{"formula": "a C dangling bond (backed by three Si) near the interface of SiO2 on the polar faces of 4H-SiC (model 3)", "case": "0.7 Å into the 4H-SiC from interface 2, the C face, (000-1), of 4H-SiC against SiO2, total charge 0, reaction: C-H → bare C + H in a nearby bond", "xc": "RPBE", "remark": "one path at one site in one model; the bonds that change differ from those named; the same calculation in HSE06 missed its lab check", "Ea,fwd [eV]": 3.50, "back-reaction barrier, Eb,rev [eV]": 0.23, "reaction energy, ΔE [eV]": 3.27}
{"formula": "gas-phase dissociation Cu(acac)(thf)⁻ (in loosely held pieces) → Cu(thf) + acac⁻", "case": "acac: acetylacetonato, thf: tetrahydrofuran", "xc": "ωB97M-V//ωB97X-D3(BJ)", "remark": "not checked against measurements; the ion is at best metastable; a dipole-bound anion wouldn't show in this basis", "ΔE of dissociation at 0 K [eV]": 1.07}
{"formula": "gaseous WPhCl5", "case": "name: pentachloro(phenyl)tungsten", "xc": "binary-encounter-Bethe (BEB) theory on G0W0 levels//ωB97X-D3(BJ)", "remark": "not checked against measurements", "electron-impact total ionization cross section (TICS) at 70 eV [Å²]": 36.5, "electron-impact total ionization cross section (TICS) at 100 eV [Å²]": 35.0, "electron-impact total ionization cross section (TICS) at 200 eV [Å²]": 27.2, "electron-impact total ionization cross section (TICS) at 500 eV [Å²]": 15.6, "electron-impact total ionization cross section (TICS) at 1000 eV [Å²]": 9.40}
{"formula": "amorphous multicomponent oxide with In, Ga and Zn cations in a mole ratio of 3:2:1", "case": "In atom (bonded to 6 O; 2.80 Å from the defect) at interstitial H (charge +1; as a hydroxyl; nearest metals Ga at 2.5 Å, In at 2.6 Å, In at 2.7 Å, In at 2.8 Å and In at 2.8 Å)", "xc": "r2SCAN", "remark": "such values missed their lab check, which had only other elements; a learned potential made the glass", "indium-115 quadrupolar coupling C_Q [MHz]": 172, "electric-field-gradient (EFG) asymmetry η": 0.48}
{"formula": "aqueous-phase hydrolysis of the Sn-O linkage by water in the SnF3-OSn(OH)3 cluster representing SnO2", "case": "hydrolyzed in pure water, 3 more waters included explicitly", "xc": "ωB97M-V/C-PCM//B3LYP-D4", "remark": "this method missed its lab check; includes the metal's uptake of water; the metal may hold too few waters; forms with a further bridge, which can be much lower, were left out", "G_rel of the reactant complex (RC) at 25 °C, with the infinitely separated reactants set to zero [kJ/mol]": -186.7, "activation free energy ΔG‡ for breaking the Sn-O bond at 25 °C (referenced to infinitely separated reactants) [kJ/mol]": -116.3, "Gibbs free energy of the product complex relative to the separated reactants at 25 °C [kJ/mol]": -147.2}
{"formula": "W", "sg": "Im-3m", "case": "randomly distributed Ru_W substitutional defects, N_defects/N_sites = 3.0/100", "xc": "PBEsol", "rms displacement u_rms of atoms from their lattice sites [Å]": 0.02, "largest eigenvalue of the strain tensor relative to the volume-matched perfect crystal, in any cell, accurate to within 2 points [%]": 0.1}
{"formula": "cubic SrTiO3", "sg": "Pm-3m", "case": "Sr-site Nb", "xc": "r2SCAN with HSE06 band edges", "remark": "less sure for a partly filled d or f shell; the host's gap is unsure", "ε(3+/2+) − Ev [eV]": 2.93, "Ec − ε(3+/2+) [eV]": 0.40}
{"formula": "bare MgO (100) substrate", "case": "surface O atom (bonded to 4 Mg, and to C of the adsorbate; 0.3 Å above the adsorbate-free surface's top heavy atom) beside intact adsorbed hexafluorobutadiene, 0.71 nm⁻² coverage", "xc": "r2SCAN+rVV10", "remark": "at best metastable, as a reacted form is lower", "shortest O-Mg bond distance [Å]": 2.15, "maximum O–Mg bond length [Å]": 2.36, "O–C bond length to the adsorbate [Å]": 1.35}
{"formula": "gas-phase oxidative addition MoHCp(CO)2 + CH4 → MoH2(CH3)Cp(CO)2", "xc": "transition-state theory with Eckart tunneling on PW6B95-D3(BJ)//ωB97X-D3(BJ)", "remark": "the same calculation in ωB97M-V missed its lab check on rates; may be far slower at low pressure", "log10 k_HPL at 100 °C (k in cm³/molecule/s)": -15.9, "log10 k_HPL at 200 °C (k in cm³/molecule/s)": -15.4, "log10 k_HPL at 300 °C (k in cm³/molecule/s)": -15.0, "log10 k_HPL at 400 °C (k in cm³/molecule/s)": -14.6}
{"formula": "Ga-vacancy defect near the interface of a pseudomorphically strained Al0.25Ga0.75N epilayer on GaN(0001)", "case": "3.5 Å into the Al0.25Ga0.75N from interface 2, the N-face (000-1) of GaN against Al0.25Ga0.75N, site bonded to 4 N", "xc": "HSE06", "remark": "one site in one model; the defect moves or rebonds away from this site; this method missed its lab check", "14N isotropic hyperfine interaction at the main spin-bearing atom, charge state +4 [MHz]": 30.9}
{"formula": "vitreous Sc2O3", "case": "one Ne atom, at one cell's bottleneck, in a ring of 3 Sc and 3 O atoms, centred 1.8 Å from the nearest atom of the undisturbed glass, closest contact Ne to O 2.15 Å", "xc": "rev-vdW-DF2 on r2SCAN+rVV10 geometries", "remark": "not checked against measurements; a learned potential made the glass", "energy barrier for permeation from the gas phase to the highest saddle point on the most favourable path through the glass [eV]": 3.00, "diffusion barrier (highest point on the lowest-barrier path through the glass, relative to the lowest-energy site) [eV]": 1.75}
{"formula": "reaction NiCp(NO)* → Ni(cyclo[CCHCHCHCH])(NO)* + H* on Ni/Si-terminated NiSi(111) precovered with 4.3 I per nm²", "case": "lateral cell area: 1.16 nm²", "xc": "rev-vdW-DF2", "remark": "this method missed its lab check on clean surfaces' barriers; the layer rearranges into a higher form than its reference, and a lower one may exist; the barrier may be too high, as the path starts above the reactants' lowest state", "forward activation barrier from the adsorbed reactant [eV]": 2.16}
{"formula": "GaN(0001), with H on three in four of the top Ga atoms", "case": "recoil ejection of GaH from the surface, T = 0 K, supercell area 1.05 nm², one trajectory following a 9.915 eV outward normal recoil of the whole GaH species, with its Ga atom 1.55 Å deeper than the topmost atom and 3 Ga–N bonds to the surface", "xc": "r2SCAN molecular dynamics", "attractive force drawing GaH back to the surface after 10.3 fs [eV/Å]": 4.56, "attractive force drawing GaH back to the surface after 22.3 fs [eV/Å]": 5.72, "attractive force drawing GaH back to the surface after 35.8 fs [eV/Å]": 5.50, "attractive force drawing GaH back to the surface after 58.3 fs [eV/Å]": 1.80, "attractive force drawing GaH back to the surface after 97.3 fs [eV/Å]": 0.61}
{"formula": "single Ir adatom on hydroxylated monoclinic HfO2(-111), with 2.3 terminal OH and 2.3 bridging OH per nm²", "case": "allowing chemical reaction with the surface", "xc": "rev-vdW-DF2", "remark": "the same calculation in r2SCAN+rVV10 missed its lab check; it reacts with the surface, and a lower structure may well be missing", "Eb = E_slab + E_atom − E_slab+atom [eV]": 4.22}
{"formula": "gallium phosphide (GaP)", "sg": "F-43m", "case": "Ga recoil, 11.9 eV PKA bonded to 4 P, 144-atom supercell, 0 K, recoil along [0.34 0.92 -1], 49° from the direction to a bonded neighbor, impact parameter 1.0 Å relative to the Ga atom 3.7 Å ahead, single trajectory", "xc": "RPBE on r2SCAN geometries", "remark": "not checked against measurements", "stored energy of the relaxed damage [eV]": 5.65}
{"formula": "hydroxylated α-cristobalite SiO2(101) (single silanols, 4.9 OH/nm²)", "case": "band of the Si-H stretch of SiH bonded to two N and O (one mode per cell) at the reacting site after the step Hf-O-H* + SiH(NMe2)3 → Hf-O-SiH(NMe2)2* + HNMe2 (earlier: HfCl4 binds at O-H and loses Cl as HCl, then H2O replaces the grafted group's Cl with OH, releasing HCl (three times)), A_cell = 1.6 nm²", "xc": "rev-vdW-DF2", "remark": "the product may have lower forms", "average bond length for the stretching mode [Å]": 1.491}
{"formula": "gas-phase electron-attachment dissociation of AlCl2[N(SiMe3)2] into AlCl2⁻ + •N(SiMe3)2", "case": "hmds: bis(trimethylsilyl)amido", "xc": "PBE0-D3(BJ)//ωB97X-D3(BJ)", "remark": "not checked against measurements", "minimum energy thermochemically required for the reaction at 0 K [eV]": 2.47}
{"formula": "NbAl3", "sg": "I4/mmm", "case": "dissolved V, rich limits set by the pure elements or spontaneous vacancies, ignoring other compounds", "xc": "PBEsol on r2SCAN geometries", "remark": "the same calculation in r2SCAN missed its lab check; this route is in doubt", "equilibrium activation energy Q for diffusion via Al vacancies in the Nb-rich limit, measured from its lowest-energy site [eV]": 2.73, "equilibrium Ea for Al-vacancy-assisted diffusion from the ground-state site, Al-rich [eV]": 5.56}
{"formula": "Zn2SnO4 (P4122) with 6.25% of the Sn atoms replaced by Ge (7.7×10²⁰ cm⁻³)", "case": "periodically repeated neutral dopants, lattice constants fixed at the undoped r2SCAN values", "xc": "r2SCAN", "remark": "not checked against measurements", "average linear lattice expansion if the cell were free to relax [%]": -0.216, "c-axis lattice strain upon cell relaxation [%]": -0.229, "stress-free strain perpendicular to c [%]": -0.209, "linear lattice dilation per unit dopant density [Å3]": -2.80, "calculated ΔEg from dopant-induced strain only [eV]": 0.027}
{"formula": "Co atom dissolved interstitially in amorphous Zr2Al2O7", "case": "defect charge 0, energetically preferred site of each cell, arithmetic mean over cells", "xc": "r2SCAN", "remark": "this method missed its lab check; a learned potential made the glass; charge or spin leaves the guest in some cells", "dNN of Co [Å]": 1.96}
{"formula": "(0001) GaN capped with Al2SiO5", "case": "N atom (bonded to 1 Si at 1.89 Å and 3 Ga at 1.95 to 1.98 Å; bonded to the added Si; 1.6 Å into the GaN from the interface at the Ga face (0001) of GaN) at a Ga dangling bond (backed by three N) with Si in place of the Ga (charge 0; 0.7 Å into the GaN from the interface at the Ga face (0001) of GaN) in a stack", "xc": "PBEsol ΔSCF on HSE06 geometries", "remark": "atoms' shifts narrowly missed their lab check; one small model of the interface", "N 1s core-level shift (CLS) from the mean binding energy inside the GaN in the absence of the defect [eV]": 0.21, "N 1s binding energy shift due to initial-state effects, relative to the line averaged over the GaN interior before the defect is introduced [eV]": 0.22, "N 1s core-level shift due to final-state screening, measured from the interior average of the GaN with the defect absent [eV]": -0.01}
{"formula": "c-Si", "case": "substitutional Se atom paired with a substitutional Zn atom, charge +1, spin 1/2, about Cs symmetry, nucleus: Se with 3 Si at 2.44 to 2.45 Å and 1 Zn at 2.62 Å, part of the defect, 3.99 Å from the atom with the most spin", "xc": "r2SCAN on HSE06 geometries", "remark": "probably depends on the cell's size; the isotropic part lacks core polarization; in a test radical the isotropic part was over 25% off the all-electron value", "isotropic ⁷⁷Se hyperfine coupling constant [MHz]": -4.09, "⁷⁷Se anisotropic HFCC A_dip (A∥ = A_iso + 2A_dip) [MHz]": 3.00}
{"formula": "bare Co(0001)", "case": "surface Co atom (bonded to H and 9 Co; level with the adsorbate-free surface's top heavy atom; one of 2 alike) beside the adsorbed product of the step NMe2* → MeN=CH2* + H* (earlier: NMe2 is adsorbed alone), coverage 1.19 per nm²", "xc": "r2SCAN+rVV10", "remark": "the product may have lower forms", "d(Co–H) [Å]": 1.73, "shortest Co–Co bond [Å]": 2.41, "largest bond length d(Co–Co) [Å]": 2.48}
{"formula": "amorphous oxide of In and Ga in the atomic ratio 2:1", "case": "H atom (neighbours Ga at 1.60 Å (which has 3 O), Ga at 2.05 Å (4 O); nearest O at 2.52 and 2.68 Å) at an O vacancy holding one H (charge 0; as H on metal; the missing O was bonded to 2 In and 2 Ga; nearest metals Ga at 1.9 Å, Ga at 2.1 Å, In at 2.2 Å, In at 2.6 Å and Ga at 3.4 Å)", "xc": "LAK on r2SCAN geometries", "remark": "not checked against measurements; a learned potential made the glass; the structure isn't a minimum in HSE06; it may ionize in a larger cell; this form is never the stable one in HSE06", "¹H isotropic hyperfine coupling constant [MHz]": 25.3, "¹H A-tensor principal value (smallest by absolute value) [MHz]": 17.7, "intermediate-magnitude principal value of the ¹H hyperfine tensor [MHz]": 18.7, "principal ¹H hyperfine coupling constant of greatest magnitude [MHz]": 39.5}